Computed values

## 3C-SiC in F-43m, Er on C's site, charge +3, Er relaxed off the site, like an interstitial beside a vacancy
r²SCAN results
erbium–silicon separation (2 closest Si atoms neighbouring Er or its initial position): 2.41 Å
longitudinal force constant between Er and each of the 2 nearest Si atoms neighboring it or its starting site: 15.0 eV/Å²
erbium–carbon separation (4 closest C atoms neighbouring Er or its initial position): 2.51 Å
longitudinal force constant between Er and each of the 4 nearest C atoms neighboring it or its starting site: 2.8 eV/Å²
Er–Si distance (3rd to 4th nearest Si among the neighbors of Er and of its initial site): 2.78 Å
Er–Si bond-stretching force constant (3rd to 4th closest Si atoms among the neighbours of Er and of its original site): 6.0 eV/Å²